DFT (PBEsol) run on InLi4Na2Sb (space group #166) finished: a-axis lattice constant = 4.808 Å, unit cell dimension c = 24.21 Å, crystal density = 3.190 g/cm³, average nearest-neighbour interatomic distance = 2.935 Å, minimum interatomic distance = 2.924 Å